lone Mn adatom on stepped Pd(111) at the B step (triangular microfacet)
functional: r2SCAN+rVV10
remark: the slab's magnetism may be an artefact
relative energy of the lower-edge step site (terrace = 0): -0.805 eV

a single Al adatom at an A step (with a square microfacet), with W in every second site of its edge, of Al(111)
functional: GGA-PBEsol
remark: the adatom is metastable, as it's lower once it enters or rearranges the surface; probably depends on the cell's size; the added element's arrangement is assumed
relative energy of the lower-edge step site (terrace = 0): -1.246 eV

single Ni adatom at a type-A step edge (square microfacet) of Ag(111)
functional: RPBE
remark: functionals disagree on its spin
relative energy of the lower-edge step site (terrace = 0): -0.636 eV

lone Zr adatom on stepped Pt(111) at the B step (triangular microfacet)
functional: r2SCAN+rVV10
remark: the adatom is metastable, as it's lower once it enters or rearranges the surface; the slab's magnetism may be an artefact
relative energy of the lower-edge step site (terrace = 0): -1.176 eV

single Fe adatom at a type-A step edge (square microfacet) of Au(111)
functional: r2SCAN+rVV10
remark: the adatom is metastable, as it's lower once it enters or rearranges the surface
relative energy of the lower-edge step site (terrace = 0): -0.855 eV

single In adatom at a type-A step edge (square microfacet) of Re(0001)
functional: GGA-PBEsol
relative energy of the lower-edge step site (terrace = 0): -0.799 eV

a single Ti adatom at a B step (with a triangular microfacet) of Ru(0001)
functional: GGA-PBEsol
relative energy of the lower-edge step site (terrace = 0): -0.575 eV

Co monomer at a close-packed step on V(110)
functional: RPBE
remark: the adatom is metastable, as it's lower once it enters or rearranges the surface; functionals disagree on its spin
relative energy of the lower-edge step site (terrace = 0): -0.434 eV